Calculated properties

[r2SCAN meta-GGA] Mg3ScN3 (I4132): net magnetic moment = 0.00 μB/atom